DFT results

P_Mo substitutional defect in amorphous Mo2C (avg. over sites) was studied in RPBE on r²SCAN geometries (remark: not checked against measurements; a learned potential made the glass; some hops end in hardly any well; some hops don't start from their lowest state; sites were chosen for an easy hop of the host's atom), where its barrier to hop into a neighbouring Mo vacancy equals 0.95 eV.